Simulation summary

Calculations on the reaction O-H* + Ru(acac)2(CO)2 → O-Ru(acac)(CO)2* + Hacac (Ru(acac)2(CO)2 = bis(acetylacetonato)dicarbonylruthenium) at a full inhibitor layer of (dimethylamino)trimethylsilane (bound by SiMe3(NMe2) + H* → SiC3H9* + C2H7N; 0.7 per nm²) on methylated amorphous SiO$_2$ as a model for SiOCH, with 2.8 Si–CH$_3$ nm⁻² and 1.4 OH nm⁻² (1.45 nm² supercell, gas pressure 10 Pa) with transition-state theory on r2SCAN+rVV10 (remark: not checked against measurements; from a constrained structure, not a true saddle; one patch of a glass that a learned potential made; the slab may have a lower form; the top may be a constrained point on the way into the layer; with estimated vibrations) yield an Arrhenius activation energy E$_a$ with the adsorbed state as initial state, T = 250 °C of 1.69 eV, a log k (base 10, k in s⁻¹) for the surface reaction from the adsorbed state at 250 °C of -4.6, a base-10 logarithm of the reverse rate coefficient in s⁻¹ at 250 °C of 8.5 and a log10 of the reactive sticking coefficient at 250 °C of -16.2. With r2SCAN+rVV10, we obtain for the reaction O-H* + Si(nPr)Cl3 → O-Si(nPr)Cl2* + HCl (Si(nPr)Cl3 = trichloro(propyl)silane) on amorphous HfO$_2$ with 6.7 OH/nm² (cell footprint 1.19 nm²) (remark: one patch of a glass that a learned potential made; other bonds change too) a r(Si–O) for the bond formed, product structure of 1.58 Å. Calculations on the reaction Ru(tmm)(CO)3 → Ru(tmm)(CO)2* + CO* (Ru(tmm)(CO)3 = tricarbonyl(trimethylenemethane)ruthenium) at a full inhibitor layer of diethyl sulfide (bound by Et2S → C4H9S* + ½ H2; 2.7 per nm²), less one molecule per cell, on clean copper (111) surface (1.48 nm² supercell, gas pressure 10 Pa) with transition-state theory on r2SCAN+rVV10 (remark: not checked against measurements; the inhibitors move aside, over an unknown barrier; with estimated vibrations) yield a base-10 logarithm of the reverse rate coefficient in s⁻¹ at 250 °C of 7.0. With transition-state theory on optB88-vdW//r2SCAN+rVV10, we obtain for the reaction Cu(dmap)2 → Cu(dmap)* + dmap* (Cu(dmap)2 = bis(1-dimethylamino-2-propoxo)copper) at a full inhibitor layer of aniline (bound by aniline → C6H6N* + ½ H2; 4.5 per nm²) on pristine TiN(100) (1.78 nm² supercell, gas pressure 10 Pa) (remark: not checked against measurements; a surface atom is drawn up, over an unknown barrier; from a constrained structure, not a true saddle; its electronic state is in doubt; the final products' energy is unknown; with estimated vibrations) a base-10 logarithm of the per-site net rate in s⁻¹ at 150 °C, assuming no competing reactions of -47.8, a base-10 logarithm of the per-site net rate in s⁻¹ at 250 °C, assuming no competing reactions of -39.3 and a base-10 logarithm of the per-site net rate in s⁻¹ at 350 °C, assuming no competing reactions of -33.4. Calculations on the reaction MoCl5 → MoCl5* (between the inhibitors) at a full inhibitor layer of 1-octanethiol (bound by OctSH → C8H17S* + ½ H2; 6.1 per nm²), less one molecule per cell, on clean tungsten (110) surface (1.48 nm² supercell, gas pressure 10 Pa) with transition-state theory on r2SCAN+rVV10 (remark: not checked against measurements; from a constrained structure, not a true saddle; the inhibitors move aside, over an unknown barrier; the top may be a constrained point on the way into the layer; with estimated vibrations) yield a base-10 logarithm of the reverse rate coefficient in s⁻¹ at 400 °C of -12.3 and a log10 of the reactive sticking coefficient at 400 °C of -0.2. With transition-state theory on rev-vdW-DF2//r2SCAN+rVV10, we obtain for the reaction Mo(CO)6 → Mo(CO)5* + CO* at a full inhibitor layer of iodoethane (bound by EtI → C2H5* + I*; 2.6 per nm²), less one molecule per cell, on clean molybdenum (110) surface (1.54 nm² supercell, gas pressure 10 Pa) (remark: not checked against measurements; from a constrained structure, not a true saddle; other bonds change too; the inhibitors move aside, over an unknown barrier; the rate leaves out the wait in a deeper state, so may be far too fast; the top is only an upper limit; the top may be a constrained point on the way into the layer; with estimated vibrations) a base-10 logarithm of the reverse rate coefficient in s⁻¹ at 250 °C of -11.1 and a log10 of the reactive sticking coefficient at 250 °C of 0.0. With r2SCAN+rVV10, we obtain for the reaction CoCp2 → C10H9Co* + H* (by C-H scission; CoCp2 = bis(cyclopentadienyl)cobalt) at a full inhibitor layer of bis(dimethylamino)dimethylsilane (bound by SiMe2(NMe2)2 → SiC6H17N2* + ½ H2; 1.9 per nm²), less one molecule per cell, on clean ruthenium (0001) surface (cell footprint 1.57 nm²) an interatomic distance between the reacting carbon and hydrogen atoms at the transition state of 1.49 Å, an interatomic distance between the reacting hydrogen and ruthenium atoms at the transition state of 1.67 Å and an interatomic distance between the reacting carbon and ruthenium atoms at the transition state of 2.06 Å. With HSE06-D3(BJ)//r2SCAN+rVV10, we obtain for the reaction Ru(EtCp)* + H2 → RuH(EtCp)* + H* (with that H on an atom that held the fragment) on amorphous Si3N4 with 4.3 NH2 and 4.3 NH per nm², carrying the product of N-H* + Ru(EtCp)(NC4H4) → N-Ru(EtCp)* + pyrrole (cell footprint 1.16 nm²) (remark: not checked against measurements; its edge-sharing tetrahedra may be unusually reactive; one patch of a glass that a learned potential made; the precursor's own reaction is doubtful; the slab has a lower form) a reaction energy from the separated reactants to the adsorbed products of -0.38 eV.